Formula  System  Functional  Remark  Lower bound on the orders of magnitude by which uptake is faster on Ru(0001) than on InGaZnO<sub>4</sub> at 150 °C  Lower bound on the orders of magnitude by which uptake is faster on Ru(0001) than on InGaZnO<sub>4</sub> at 250 °C  Lower bound on the orders of magnitude by which uptake is faster on Ru(0001) than on InGaZnO<sub>4</sub> at 350 °C  Upper limit of log10(R_Ru(0001)/R_InGaZnO<sub>4</sub>) for uptake at 150 °C  Upper limit of log10(R_Ru(0001)/R_InGaZnO<sub>4</sub>) for uptake at 250 °C  Upper limit of log10(R_Ru(0001)/R_InGaZnO<sub>4</sub>) for uptake at 350 °C
bare Ru(0001) vs. a-InGaZnO<sub>4</sub> (6.9 OH/nm²)  initial uptake of (1-ethyl-1,4-cyclohexadiene)(ethylbenzene)ruthenium with no inhibitor, gas-phase precursor at a pressure of 10 Pa  transition-state theory on optB88-vdW//r2SCAN+rVV10 (no better than guessing on published processes)  r2SCAN+rVV10 missed its lab check on sticking probabilities; first steps on ideal surfaces, not a film's selectivity; one patch of a glass that a learned potential made; the limits are for a further step that takes 1 s or no time; the slab has a lower form; this approach missed its lab check on selectivity; uptake on InGaZnO4 may be too low; uptake on Ru(0001) may be too high  0.0  3.9  4.3  7.4  7.5  7.1